Computed values

| compound | system | theory | remark | result |
|---|---|---|---|---|
| bare Cu(100) surface | ordered monolayer of the carboxylic acid C13H26O2 (R-COOH → RCOO* + ½ H2, R = dodecyl), packing density 3.94 molecules/nm², 1 per supercell | rev-vdW-DF2 | not checked against measurements | energy change per molecule on reaction of the gas with the uncoated surface (negative if energy is released) -1.87 eV; SAM formation energy per area vs the unfunctionalized surface and gas-phase precursor (favorable when negative) -7.4 eV/nm²; φ (uncoated substrate) 4.82 eV |
| clean (100) facet of TiN | ordered monolayer of the thiol C12H10S (R-SH → RS* + ½ H2, R = biphenyl-4-yl), packing density 3.2 molecules/nm², 2 per supercell | r²SCAN+rVV10 on rev-vdW-DF2 geometries | not checked against measurements | energy change per molecule on reaction of the gas with the uncoated surface (negative if energy is released) -2.26 eV; φ (uncoated substrate) 2.79 eV |
| alpha-phase Al2O3 with a clean exposed (0001) plane | ordered monolayer of the carboxylic acid C13H23F3O2 (R-COOH → RCOO* + H*, R = 12,12,12-trifluorododecyl, H* on a surface anion), packing density 3.41 molecules/nm², 2 per supercell | rev-vdW-DF2 | not checked against measurements | energy change per molecule on reaction of the gas with the uncoated surface (negative if energy is released) -3.30 eV; SAM formation energy per area vs the unfunctionalized surface and gas-phase precursor (favorable when negative) -11.2 eV/nm² |
| pristine m-HfO2(001) | ordered monolayer of the carboxylic acid C12H24O2 (R-COOH → RCOO* + H*, R = undecyl, H* on a surface anion), packing density 3.79 molecules/nm², 1 per supercell | rev-vdW-DF2 | not checked against measurements; includes a rearrangement of the surface | energy change per molecule on reaction of the gas with the uncoated surface (negative if energy is released) -3.24 eV; SAM formation energy per area vs the unfunctionalized surface and gas-phase precursor (favorable when negative) -12.3 eV/nm² |
| clean (111) facet of Cu2O | ordered monolayer of the phosphonic acid C18H39O3P (R-PO(OH)2 → RPO3H* + H*, R = octadecyl, H* on a surface anion), packing density 4.84 molecules/nm², 3 per supercell | r²SCAN+rVV10 on rev-vdW-DF2 geometries | not checked against measurements; a non-stoichiometric surface may be more stable; not every molecule is bonded to the surface; protons moved, so the layer isn't quite the equation's product; includes a rearrangement of the surface | energy change per molecule on reaction of the gas with the uncoated surface (negative if energy is released) -3.58 eV |
| bare W(110) | ordered monolayer of the phosphonic acid C6H6F9O3P (R-PO(OH)2 → RPO3H* + ½ H2, R = 1H,1H,2H,2H-perfluorohexyl), 2.36 molecules per nm², 1 per cell | optB88-vdW on rev-vdW-DF2 geometries | not checked against measurements | energy change per molecule on reaction of the gas with the uncoated surface (negative if energy is released) -3.10 eV |
| pristine anatase TiO2(101) | ordered monolayer of the amine C12H27N (R-NH2 → RNH2*, R = dodecyl), packing density 5.17 molecules/nm², 2 per supercell | rev-vdW-DF2 | not checked against measurements | energy change per molecule on reaction of the gas with the uncoated surface (negative if energy is released) -2.01 eV; SAM formation energy per area vs the unfunctionalized surface and gas-phase precursor (favorable when negative) -10.4 eV/nm² |
| bare Ru(0001) surface | ordered monolayer of the amine C4H11N (R-NH2 → RNH2*, R = butyl), packing density 5.29 molecules/nm², 1 per supercell | optB88-vdW on rev-vdW-DF2 geometries | not checked against measurements | energy change per molecule on reaction of the gas with the uncoated surface (negative if energy is released) -1.39 eV |
| bare Mo(110) surface | ordered monolayer of the phosphonic acid C11H25O4P (R-PO(OH)2 → RPO3H* + ½ H2, R = 11-hydroxyundecyl), packing density 4.77 molecules/nm², 1 per supercell | optB88-vdW on rev-vdW-DF2 geometries | not checked against measurements | energy change per molecule on reaction of the gas with the uncoated surface (negative if energy is released) -4.28 eV |